a-InGaZnO₄ (low density, 5.24 g/cc), Ga atom (bonded to 4 O; 2.78 Å from the defect) at an O vacancy (charge +2; the missing O was bonded to 1 In, 1 Ga and 1 Zn; nearest metals In at 2.3 Å, Zn at 2.4 Å, Ga at 2.8 Å, In at 3.1 Å and Ga at 3.4 Å)
functional: HSE06 on r2SCAN geometries
remark: such values missed their lab check; a learned potential made the glass
quadrupole coupling C_Q of ⁷¹Ga: 26.2 MHz